Computed values

HSE06 on r2SCAN geometries gives an O atom (bonded to 4 In at 2.15 to 2.22 Å) in amorphous indium zinc oxide with an atomic In:Zn ratio of 5:1 (defect-free quenched configuration #5) (remark: such values missed their lab check; a learned potential made the glass) a nuclear quadrupole coupling constant C_Q of ¹⁷O of -2.89 MHz.
r2SCAN with HSE06 band edges predicts that a Cd dopant on an Al site (CdAl) in Ga7AlAs8 [F-43m] (atomically ordered alloy, growth limit most favourable to defect formation, cadmium and aluminum chemical potentials of -0.23 and -1.15 eV, respectively, measured from the elements) (remark: not checked against measurements) has a formation energy (charge -1, Fermi level at VBM) of 1.07 eV and a ΔHf (EF = E_VBM + Eg/2) of 0.33 eV.
rev-vdW-DF2 predicts that the transition state for H diffusion into the ferromagnetic Co(0001) surface (5 H adatoms per cell (10.5 per nm²), the least tightly bound one between its lowest-energy adsorbed and absorbed (up to 2.15 Å deep) states, the rest staying on the surface) has a maximum host-atom displacement induced by all H atoms in the cell of 0.14 Å and a substrate deformation energy per supercell caused by all its H atoms of 0.26 eV.
r2SCAN+rVV10 gives a 4-atom Nb cluster on a free monolayer of MoS2, with one top S in 16 missing (lowest form found, unreacted with the surface) (remark: this method missed its lab check; each separated part has a vacancy of its own; rests on an intact structure that is metastable against reacting with the surface; the flat form isn't level) an energy released per atom when isolated adatoms aggregate into the cluster (positive if exothermic) of -0.63 eV, an E_detach (one atom to an isolated adatom) of -0.20 eV and an energy to split into supported clusters of 2 and 2 atoms of -0.36 eV.
harmonic transition-state theory on RPBE//rev-vdW-DF2 predicts that the reaction SiClF3* → SiClF2* + F* on Si-terminated HfSi(210) (axes b < c < a) (remark: DFT didn't follow the whole path) has a log10 of the site-normalized backward rate constant in s⁻¹ at unit coverages, 300 °C of -1.1 and a log₁₀ of the surface reaction probability per collision from the gas phase at 300 °C of -9.0.
rev-vdW-DF2 gives Ru(cymene)(chd) adsorbed on Ru(10-15) precovered with 5.9 NH per nm² (1.69 nm² cell, chd: 1,3-cyclohexadiene, cymene: p-cymene) (remark: the layer rearranges into a higher form than its reference, and a lower one may exist; an adsorbate's ring lies on the surface, and has nearly left its metal; an adsorbed state may be short-lived; the search may have missed a lower arrangement of the layer) a net Bader charge of the adsorbate of -0.81 e, a ΔΦ_ads of -0.33 eV and an ω_max of the adsorbate (harmonic) of 3056 1/cm.
RPBE//r2SCAN+rVV10 predicts that the reaction O-H* + WF6 → O-WF5* + HF (first ligand exchange) on amorphous Al2O3 with 7.2 OH per nm² (1.11 nm² cell) (remark: not checked against measurements; one patch of a glass that a learned potential made) has an energy of the separated products relative to the separated reactants, at the best site found of -0.55 eV.
G0W0@ωB97X-D3(BJ)//ωB97X-D3(BJ) predicts that gaseous AlMeF2 (name: difluoro(methyl)aluminium) (remark: not checked against measurements) has an EB of occupied level 2 (numbered from the HOMO, degenerate levels grouped) of 14.6 eV, an EB of occupied level 3 (numbered from the HOMO, degenerate levels grouped) of 14.9 eV, an EB of occupied level 4 (numbered from the HOMO, degenerate levels grouped) of 15.0 eV, an EB of occupied level 5 (numbered from the HOMO, degenerate levels grouped) of 15.5 eV, an EB of occupied level 6 (numbered from the HOMO, degenerate levels grouped) of 16.2 eV and an EB of occupied level 7 (numbered from the HOMO, degenerate levels grouped) of 17.2 eV.
DFT (r2SCAN) predicts that a Zn atom (bonded to 4 O; 3.47 Å from the defect) at interstitial H (charge -1; as H on metal; nearest metals In at 1.9 Å, Ga at 1.9 Å, Zn at 2.0 Å, Ga at 3.1 Å and Ga at 3.3 Å) in amorphous indium gallium zinc oxide with an atomic ratio of In:Ga:Zn = 1:3:2 (remark: not checked against measurements; a learned potential made the glass; usually not the lowest form at this charge; without the cell's charged background, about 0.2 eV higher per unit of positive charge; with the core hole its sign may differ) has a ΔEB(Zn 1s, initial state) with respect to the pristine-film Zn average of 0.25 eV and a defect-induced initial-state shift in the Zn 1s binding energy of the same atom of 0.01 eV.
r2SCAN+rVV10 predicts that the etch step NF3(g) → F (on 2 Zn) + NF2 (on 1 O) (NF3 breaking its N-F bond) on adsorbate-free amorphous InGaZnO4 (simulation cell of 1.16 nm²) (remark: one patch of a glass that a learned potential made) has a fluorine–nitrogen separation in the transition state for the bond that breaks of 1.68 Å.
TASK predicts that interstitial H near the HfO2/Ga-terminated GaAs(001) interface (5.4 Å into the GaAs from interface 2, the lower cation-terminated (001) face of GaAs against HfO2, bonded to 1 As + 1 Ga at charge +1, bonded to 1 Ga at charge -1) (remark: one site in one model; a metastable level in HSE06; its depth differs with its charge; the same calculation in HSE06 missed its lab check) has an energy of the 0/-1 transition level relative to the valence-band edge of GaAs of 0.38 eV.
r2SCAN-D4//ωB97X-D3(BJ) gives the vapor-phase conversion of Ga(C2H5)3 and Ga(CH3)3 into Ga(C2H5)2(CH3) and Ga(C2H5)(CH3)2 by exchange of ligands (remark: not checked against measurements) a ΔH of reaction at 298 K of -0.5 kJ mol⁻¹.
PBEsol on rescaled r2SCAN geometries gives a freestanding 0.65-nm-diameter nanowire oriented along the [110] direction of Pt2Si [I4/mmm] (12 atoms per unit cell, composition Pt8Si4) (remark: this method missed its lab check on elements' work functions; partly reconstructed from the ideal cut; counted from a Fermi level inside its gap) a work function Φ of 4.91 eV.
DD-r2SCAN gives the Sc-C pair (ScSi–CSi) in 4H-SiC (lowest formation energy configuration for each q) (remark: its two charges lie on unlike sites or axes; not checked against measurements) a trap level Et − Ev (0/1−) of 1.40 eV, a pressure coefficient of the (0/-1) transition level relative to the valence band maximum of -28 meV/GPa and a ∂(E_CBM − ε(0/-1))/∂P of 31 meV/GPa.
r2SCAN ΔSCF on r2SCAN+rVV10 geometries predicts that a surface O atom (bonded to 2 Zr, and to Ta of the adsorbate; 0.6 Å below the adsorbate-free surface's top heavy atom; one of 2 alike) beside the adsorbed product of the step O-H* + Ta(NtBu)(NEt2)3 → O-Ta(NtBu)(NEt2)2* + HNEt2 on hydroxylated monoclinic ZrO2(001), with 7.5 bridging OH per nm² (coverage 0.93 per nm²) (remark: its lab check passed, but had no case like this; the product may have lower forms) has an O 1s BE (vs. E_vac of the adsorbate-free surface, one-point calibration to experiment) of 534.66 eV, a ΔEB(O 1s) relative to the substrate line of -0.36 eV, an O 1s XPS shift due to initial-state effects, measured from the substrate's own peak of -0.38 eV and a final-state contribution to the O 1s core-level shift relative to the substrate peak of 0.02 eV.
r2SCAN+rVV10 predicts that a Ga atom (in C2H6Ga; bonded to 2 C, and to Ge of the surface) of reacted GaMe3 (split into C2H6Ga (on Ge) and CH3 (on Ge)) on Ge(100)-(2×1) with two H atoms per dimer, one at each end (at a coverage of 0.78/nm²) (remark: other products may be lower) has a d(Ga–C) of 1.96 Å, an adsorbate–substrate bond distance d(Ga–Ge) of 2.44 Å and a height along the surface normal, measured from the adsorbate-free slab's topmost heavy atom of 2.5 Å.
RPBE on r2SCAN geometries gives Ir diffusion by exchange with a vacancy in Mo [Im-3m] (on the Mo sublattice, in a pair with one Mo vacancy) (remark: not checked against measurements) a barrier to long-range 3D migration of 1.13 eV, a highest transition-state energy among the impurity hops, referenced to the ground-state impurity–vacancy complex of 0.94 eV and an impurity–vacancy binding energy (positive if attractive) of 0.54 eV.
ωB97M-V/C-PCM//B3LYP-D4 predicts that the aqueous cleavage of the Si-Ge bond of SiF3-Ge(GeH3)3 (a cluster model of SiGe) by F⁻ (3 further explicit waters, etchant at 1 mol/L, associative path) (remark: this method missed its lab check) has a Gibbs free energy of INT4 relative to the separated reactants (bond broken, new group on the centre) at 25 °C of -16.4 kJ mol⁻¹, a Gibbs energy of the hydrogen-transfer transition state TS5 referenced to infinitely separated reactants at 25 °C of -15.9 kJ mol⁻¹ and a product-complex free energy at 25 °C, referenced to the free reactants of -110.2 kJ mol⁻¹.
LC-ωPBE-D3(BJ)/SMD//B3LYP-D4 with no outer waters gives the formation of [Fe(C6H9N3O2)(OH)(H2O)3]²⁺ and 2 H2O from [Fe(H2O)6]³⁺ and C6H8N3O2⁻ in aqueous solution (ligand, in any protonation state: L-histidinate) (remark: the same calculation in ωB97M-V/SMD missed its lab check; the method's mean absolute error on like measurements is 10.4 log units) a base-10 logarithm of the binding constant K at 25 °C of 33.4.
rev-vdW-DF2//r2SCAN+rVV10 gives the reaction Ga(HCOO)3* → Ga(HCOO)3(g) at the added Ga atom (originally bonded to 6 F) on GaF3 (01-12) with one GaF3 unit added (surface area of 2.01 nm² per cell) (remark: not checked against measurements; a state is an ion pair, not a neutral adsorbed molecule; a state may be metastable) an energy cost of releasing the etch product from the surface into the gas phase of 2.82 eV.
DFT (r2SCAN) predicts that an O atom (bonded to 2 In, 1 Ga and 1 Zn; 3.54 Å from the defect) at interstitial H (charge -1; as H on metal; nearest metals Ga at 1.6 Å, Ga at 2.7 Å, Zn at 2.7 Å, Zn at 3.0 Å and Zn at 3.3 Å) in amorphous indium gallium zinc oxide with an atomic ratio of In:Ga:Zn = 1:2:1 (remark: such values missed their lab check; a learned potential made the glass; usually not the lowest form at this charge) has a nuclear quadrupole coupling constant C_Q of ¹⁷O of 4.41 MHz and a quadrupole asymmetry parameter η of 0.38.
transition-state theory on r2SCAN+rVV10 predicts that the reaction Si-N + H2S → Si-SH + H-N of one molecule with one Si-N bond in H-containing amorphous SiOCN (11 at.% H, simulated as Si40O40N18C10H14) (one reaction site picked for a low-lying product, bond length 1.75 Å, first shell of the attacked Si: 2 O and 2 N, of the leaving N: 3 Si at 125° and 126° to the bond) (remark: not checked against measurements; the glass is a bond-switching model; no tunnelling or back reaction) has a base-10 logarithm of the ZPE-inclusive rate prefactor in s⁻¹ at 25 °C of 10.6, a log10 of the rate constant in s⁻¹ from the pre-reaction complex at 400 °C of -1.2, a base-10 logarithm of the per-bond reaction rate in s⁻¹ under equilibrium with the gas phase (p = 1 bar, T = 400 °C) of -3.9, a base-10 logarithm of the ZPE-inclusive rate prefactor in s⁻¹ at 400 °C of 10.7, a log10 of the rate constant in s⁻¹ from the pre-reaction complex at 900 °C of 3.9 and a base-10 logarithm of the per-bond reaction rate in s⁻¹ under equilibrium with the gas phase (p = 1 bar, T = 900 °C) of -0.1.
DFT (r2SCAN) predicts that an O atom (bonded to 2 In and 1 Ga at 1.83 to 2.18 Å) in amorphous In-Ga-Zn oxide (In:Ga:Zn = 5:1:3) (defect-free, quenched sample 5) (remark: such values missed their lab check; a learned potential made the glass) has a nuclear quadrupole coupling constant C_Q of ¹⁷O of 5.37 MHz and a quadrupole asymmetry parameter η of 0.16.
DFT (r2SCAN) predicts that cubic SrTiO3 (Pm-3m) with Ce on 12.5% of the Ti sites (2.1×10²¹ cm⁻³) (periodic array of neutral dopants, at the undoped r2SCAN lattice, no spin-orbit coupling) (remark: not checked against measurements; forms that distort the whole host were lower) has a change in energy with doping of the lowest level arising from valence band edge splitting of -0.191 eV, a spectral weight carried by the lowest component of the split valence band maximum of 8 %, a shift caused by doping in the second lowest of the levels split from the top of the valence band of -0.087 eV and a spectral weight of the second-lowest VBM-derived level of 90 %.
DD-r2SCAN gives Zr on Ga's site next to a vacancy of O in β-Ga2O3 [C2/m] (on the Ga site with 6 O neighbours at a mean 2.00 Å and the O site with 3 Ga neighbours at a mean 1.87 Å, net spin 0 μB at charge +1 and 1 μB at charge 0) (remark: the pair isn't bound at some charges; such values missed their lab check) a vertical photoionisation energy for electron release from charge state 0 of 2.04 eV.
optB88-vdW//rev-vdW-DF2 predicts that Al(CH3)2Cl adsorbed on Al/Rh-terminated RhAl(110) precovered with 3.0 CH2CHCH2 per nm² (1.01 nm² cell) (remark: the same calculation in rev-vdW-DF2 missed its lab check on clean surfaces) has an adsorption energy E_ads (negative = bound) of -1.52 eV and an adsorption energy relative to that on the clean surface (positive = destabilized) of 0.04 eV.
PBE0-D3(BJ)//ωB97X-D3(BJ) predicts that the reactant complex of the gas-phase insertion MoCp2Cl2 + SiCl2 → Mo(SiCl3)Cp2Cl (spin singlet) (remark: not checked against measurements) has a ΔH(298 K) relative to separated reactants of -93.0 kJ mol⁻¹.
LAK ΔSCF on r2SCAN geometries gives a Ga atom (with a share of the trapped electrons; neighbours O at 1.94, 1.94, 1.95 and 2.22 Å; nearest metal Ga at 2.42 Å; 1.72 Å from the defect) at an O vacancy (charge 0; the missing O was bonded to 3 Ga; nearest metals Ga at 1.2 Å, Ga at 1.7 Å, Ga at 3.0 Å, Zn at 3.1 Å and Ga at 3.5 Å) in amorphous In-Ga-Zn oxide (In:Ga:Zn = 1:4:1) (remark: not checked against measurements; a learned potential made the glass) a Ga 2p core-level binding energy shift relative to the Ga average in the defect-free film of -0.67 eV.
LAK on r2SCAN geometries predicts that an O atom (bonded to 3 Zn; to 4 Zn without the defect; 2.07 Å from the defect) at interstitial H (charge -1; as a hydroxyl; nearest metals Zn at 2.4 Å, Zn at 2.4 Å, Zn at 2.5 Å, Zn at 2.6 Å and Zn at 2.6 Å) in amorphous indium zinc oxide with an atomic In:Zn ratio of 1:5 (remark: such values missed their lab check; a learned potential made the glass; it may ionize in a larger cell; metals trap two of the electrons, and in HSE06 such forms are almost never as stable as charge +1; includes a lasting rearrangement of the glass) has a nuclear quadrupole coupling constant C_Q of ¹⁷O of 3.04 MHz.
optB88-vdW//rev-vdW-DF2 gives CH2CH2I adsorbed on Rh(111) precovered with 5.0 I per nm² (1.01 nm² cell) (remark: the same calculation in rev-vdW-DF2 missed its lab check on clean surfaces; an adsorbed state may be short-lived) a formation energy taking CH4(g), HI(g) and H2(g) as reference states of 1.57 eV.
HSE06 on r2SCAN geometries gives an In atom (bonded to 5 O and 1 H; to 6 O without the defect; 2.01 Å from the defect) at an O vacancy holding one H (charge +1; as H on metal; the missing O was bonded to 3 In and 1 Zn; nearest metals In at 2.1 Å, In at 2.2 Å, Zn at 2.6 Å, In at 2.7 Å and Zn at 2.9 Å) in amorphous In-Ga-Zn oxide (In:Ga:Zn = 3:1:1) (remark: such values missed their lab check, which had only other elements; a learned potential made the glass) a ¹¹⁵In quadrupolar coupling constant C_Q of -119 MHz.
LAK ΔSCF on r2SCAN geometries predicts that a Ti atom (bonded to 2 N at 2.11 Å, 3 O at 2.15 to 2.25 Å and 1 Ti at 2.89 Å; 2.0 Å from the defect's centre; in the electrode's outer plane that the polarization points towards) at an N vacancy (1.1 Å into the electrode from the electrode's outer plane that the polarization points towards) in a stack of TiN(111)/Hf0.5Zr0.5O2 (orthorhombic)/TiN(111) + 5.6 O/nm² (remark: atoms' shifts narrowly missed their lab check; one small model of the interface; the oxide has a head-to-head domain wall) has a Ti 2p3/2 BE (vs. EF, calibrated to one measured line) of 454.48 eV and a ΔBE of Ti 2p (reference: mean line inside the electrode, defect absent) of -0.54 eV.